1. orthorhombic BaSiO3 (001)/rhombohedral LaAlO3 (0001) heterojunction: r²SCAN+rVV10 with HSE06 band edges valence band offset of BaSiO3 with respect to LaAlO3 0.0516 eV, conduction band offset of BaSiO3 with respect to LaAlO3 1.27 eV
2. InSe (0001) [P6_3/mmc] with a tetragonal ZrGeO4 (001) overlayer: r²SCAN+rVV10 W_sep 0.285 J m⁻², minimum interfacial distance 3.20 angstrom, interface dipole potential 0.00992 eV